[DFT-r2SCAN] Al3Zr (No. 123), same cell size and shape as Mg3Zr: density of electronic states g(E) within roughly 0.2 eV on either side of the Fermi level = 0.740 states/eV per atom, average Fermi velocity = 4.530 10⁵ m/s
[PET-OMat-S (machine-learned potential)] MgPt2In (No. 123): formation energy per atom = -0.67 eV per atom
[PET-OMat-S (machine-learned potential)] WFe2Ni (No. 123): bulk modulus = 195 GPa
[DFT-HSE06] Li2CaThTe4 (No. 10): bulk modulus = 31 GPa
[DFT (LDA)] ScRhPt2 (No. 123), uniaxial [100] strain of -2%: density of electronic states g(E) within roughly 0.2 eV on either side of the Fermi level = 0.846 states/eV per atom, average Fermi velocity = 4.225 10⁵ m/s
[DFT-PBEsol] Ba2Zn4Bi3P (No. 21), (001) plane strained biaxially by +3%: average in-plane stress (tensile positive) = 2.314 GPa
[DFT-PBEsol] HfZr3O8 (P1): formation energy per atom = -3.53 eV per atom
[DFT-PBEsol] Cs2La2SSe3 (No. 156), (0001) plane strained biaxially by +0.75%: E_strain = 0.819 meV/atom, average in-plane stress (tensile positive) = 0.513 GPa